| crystal | symmetry | case | method | remark | result |
|---|---|---|---|---|---|
| C17H10N5O8Se4 | P-1 | - | HSE06+D3(BJ) | - | theoretical lowest direct band-gap energy E_dir 1.091 eV |
| C3H9Br2IO | C2/c | - | BEEF-vdW | doubtful: the k-points may have missed a band edge, or a crossing of bands | theoretical lowest direct band-gap energy E_dir 2.462 eV |
| Ga4Al2P3As3 | Pm, no. 6 | [100] axis strained uniaxially by +1.2% | HSE06@PBE | - | theoretical lowest direct band-gap energy E_dir 1.986 eV |
| ordered In0.6Ga0.4P0.4Sb0.6 | C2, no. 5 | - | HSE06 hybrid DFT | - | theoretical lowest direct band-gap energy E_dir 0.814 eV |
| ordered CdS0.5Te0.5 | Pmc2_1, no. 26 | - | HSE06 hybrid DFT | - | theoretical lowest direct band-gap energy E_dir 1.501 eV |
| C52H46O4 | P-1, no. 2 | under an applied pressure of 2 GPa | HSE06+D3(BJ) | - | theoretical lowest direct band-gap energy E_dir 2.627 eV |
| K3SiTe3 | C2/m, no. 12 | - | HLE17 | - | theoretical lowest direct band-gap energy E_dir 2.377 eV |
| Ba2CdSe2F2 | P-4m2, no. 115 | under +3.6% shear between [100] and [001] | HSE06 hybrid DFT | - | theoretical lowest direct band-gap energy E_dir 2.892 eV; 50th-percentile optical transition energy 6.698 eV; energy relative to the unstrained structure 2.980 meV/atom; shear stress 1.055 GPa |